According to r²SCAN+rVV10 on rev-vdW-DF2 geometries, an ordered monolayer of the phosphonic acid C11H25O3P (R-PO(OH)2 → RPO3H* + H*, R = undecyl, H* on a surface anion) on rutile TiO2, clean (110) surface (2.61 molecules per square nanometre, with 1 in the computational cell) (remark: not checked against measurements; sensitive to the slab's thickness) has a reaction energy per molecule (from the uncoated surface and the gas, negative if favourable) of -3.68 eV.
At the r²SCAN+rVV10 on rev-vdW-DF2 geometries level, an ordered monolayer of the carboxylic acid C7HF5O2 (R-COOH → RCOO* + H*, R = pentafluorophenyl, H* on a surface anion) on adsorbate-free GaN(10-10) (2.43 molecules per square nanometre, with 2 in the computational cell) (remark: not checked against measurements) shows a reaction energy per molecule (from the uncoated surface and the gas, negative if favourable) of -4.17 eV.
At the BEEF-vdW on rev-vdW-DF2 geometries level, an ordered monolayer of the alcohol C10H5F17O (R-OH → RO* + ½ H2, R = 1H,1H,2H,2H-perfluorodecyl) on clean Ir(111) (2.24 molecules per square nanometre, with 1 in the computational cell) (remark: not checked against measurements; a thicker slab probably binds a little more strongly) shows a reaction energy per molecule (from the uncoated surface and the gas, negative if favourable) of -0.42 eV.
At the BEEF-vdW on rev-vdW-DF2 geometries level, an ordered monolayer of the carboxylic acid C12H25NO2 (R-COOH → RCOO* + ½ H2, R = 11-aminoundecyl) on clean Rh(111) (4.02 molecules per square nanometre, with 1 in the computational cell) (remark: not checked against measurements) shows a reaction energy per molecule (from the uncoated surface and the gas, negative if favourable) of -1.37 eV and a work function of the uncoated surface of 5.36 eV.
At the r²SCAN+rVV10 on rev-vdW-DF2 geometries level, an ordered monolayer of the phosphonic acid C10H6F17O3P (R-PO(OH)2 → RPO3H* + H*, R = 1H,1H,2H,2H-perfluorodecyl, H* on a surface anion) on bare β-Ga2O3(010) (2.91 molecules per nm², 2 per cell) (remark: not checked against measurements; the uncoated surface has a lower, rebuilt form; protons moved, so the layer isn't quite the equation's product; includes a rearrangement of the surface) shows a reaction energy per molecule (from the uncoated surface and the gas, negative if favourable) of -5.03 eV.
At the optB88-vdW on rev-vdW-DF2 geometries level, an ordered monolayer of the phosphonic acid C12H24F3O3P (R-PO(OH)2 → RPO3H* + ½ H2, R = 12,12,12-trifluorododecyl) on bare Au(111) (4.58 molecules per nm², 1 per cell) (remark: not checked against measurements; without the herringbone reconstruction) shows a reaction energy per molecule (from the uncoated surface and the gas, negative if favourable) of -2.00 eV.
According to r²SCAN+rVV10 on rev-vdW-DF2 geometries, an ordered monolayer of the amine C10H6F17N (R-NH2 → RNH2*, R = 1H,1H,2H,2H-perfluorodecyl) on bare Co(0001) (3.17 molecules per nm², 1 per cell) (remark: not checked against measurements) has a reaction energy per molecule (from the uncoated surface and the gas, negative if favourable) of -1.90 eV and a work function of the uncoated surface of 5.11 eV.
At the BEEF-vdW on rev-vdW-DF2 geometries level, an ordered monolayer of the phosphonic acid C12H27O3P (R-PO(OH)2 → RPO3* + H2, R = dodecyl) on clean Pt(111) (4.28 molecules per square nanometre, with 2 in the computational cell) (remark: not checked against measurements) shows a reaction energy per molecule (from the uncoated surface and the gas, negative if favourable) of -0.02 eV and a work function of the uncoated surface of 5.92 eV.
At the optB88-vdW on rev-vdW-DF2 geometries level, an ordered monolayer of the thiol C12H23F3S (R-SH → RS* + ½ H2, R = 12,12,12-trifluorododecyl) on adsorbate-free TiN(100) (3.2 molecules per square nanometre, with 2 in the computational cell) (remark: not checked against measurements) shows a reaction energy per molecule (from the uncoated surface and the gas, negative if favourable) of -2.60 eV.
According to BEEF-vdW on rev-vdW-DF2 geometries, an ordered monolayer of the carboxylic acid C3H6O2 (R-COOH → RCOO* + ½ H2, R = ethyl) on clean Ni(111) (5.5 molecules per square nanometre, with 2 in the computational cell) (remark: not checked against measurements) has a reaction energy per molecule (from the uncoated surface and the gas, negative if favourable) of -0.56 eV and a work function of the uncoated surface of 5.28 eV.
At the r²SCAN+rVV10 on rev-vdW-DF2 geometries level, an ordered monolayer of the sulfonic acid C10H5F17O3S (R-SO3H → RSO3* + ½ H2, R = 1H,1H,2H,2H-perfluorodecyl) on clean Al(111) (2.9 molecules per square nanometre, with 1 in the computational cell) (remark: not checked against measurements; a thicker slab binds a little more weakly) shows a reaction energy per molecule (from the uncoated surface and the gas, negative if favourable) of -2.78 eV.
According to r²SCAN+rVV10 on rev-vdW-DF2 geometries, an ordered monolayer of the phosphonic acid C12H27O3P (R-PO(OH)2 → RPO3H* + ½ H2, R = dodecyl) on adsorbate-free ZrN(100) (3.82 molecules per square nanometre, with 2 in the computational cell) (remark: not checked against measurements) has a reaction energy per molecule (from the uncoated surface and the gas, negative if favourable) of -5.13 eV and a work function of the uncoated surface of 2.28 eV.